InGaZnO4 in a low-density amorphous state at 5.24 g/cm³, O atom (of a hydroxyl; neighbours In at 2.14 Å (which has 5 O), In at 2.16 Å (5 O), Zn at 2.26 Å (5 O); H at 0.984 Å; 0.98 Å from the defect) at interstitial H (charge +1; as a hydroxyl; nearest metals In at 2.6 Å, Zn at 2.6 Å, Ga at 2.7 Å, In at 2.8 Å and Zn at 2.8 Å) | r2SCAN with half a core hole (remark: such values missed their lab check; a learned potential made the glass) | shift of the onset of the O K-edge absorption (relative to the same atom without the defect) 2.57 eV | shift of the centroid of the O K-edge absorption (relative to the same atom without the defect) 1.38 eV